Compound  Space group  System  Method  Result
tetragonal TiSnO4  #113  -  DFT-HSE06  energy of formation -2.40 eV/atom
rhombohedral Nb2Cr2C3  #166  -  DFT-r2SCAN  largest atomic moment 1.99 μB; magnetisation 0.00 T; size of the spin polarisation at Fermi level 0.00 %; lead of parallel spins over the best other order -144 meV per magnetic atom
monoclinic rubidium lanthanum tungstate  #12  -  DFT-HSE06  net moment 0.00 μB/atom
La3ZrO  Pm-3m  (100) surface  DFT-PBEsol  surface energy 0.98 J/m2
tetragonal In11S16  #115  (001) surface plane  DFT-r2SCAN  surface energy 0.27 J/m2
monoclinic CaLaCrMoO6  #7  -  DFT-HSE06  calculated least direct gap 1.57 eV
Tb2MgGe2  P4/mbm  -  r2SCAN, from the optical spectrum  plasma energy of the free electrons 2.68 eV
clinopyroxene NaScGe2O6  -  -  DFT-r2SCAN  Debye mean of the sound speeds 3.77 km/s; highest sound speed in any direction 7.05 km/s; lowest sound speed in any direction 2.60 km/s; acoustic impedance of a polycrystal 24.6 MRayl; least lattice thermal conductivity at 300 K by Cahill's model 1.13 W/(m K)
monoclinic Ba2Bi2O5  #14  -  Boltzmann equation in r2SCAN  share of the lattice thermal conductivity that is tunnelling between modes at 300 K by the Boltzmann equation in r2SCAN 31.84 %; ratio of the best direction's lattice thermal conductivity to the worst's at 300 K by the Boltzmann equation in r2SCAN 1.58; lattice thermal conductivity in its worst direction at 300 K by the Boltzmann equation in r2SCAN 1.02 W/(m K); mean width of the phonons, as a share of their frequency, at 300 K by the Boltzmann equation in r2SCAN 6.42 %; mean lattice thermal conductivity at 300 K by the Boltzmann equation in r2SCAN 1.30 W/(m K)
tetragonal Li2SnGeS4  #121  -  G0W0@r2SCAN  complexity factor of the holes by G0W0 2.7; hole mass by G0W0, in the lightest direction 0.49 mₑ; hole mass by G0W0, in the heaviest direction 1.01 mₑ; assured complexity factor of the holes by G0W0 2.7; assured density-of-states mass of the holes by G0W0 1.45 mₑ
CoSeI  Pmmn  -  r2SCAN+rVV10  shear modulus 24 GPa; Young's modulus 58 GPa
BiScO4  P2/c  -  r2SCAN+rVV10  calculated least direct gap 1.63 eV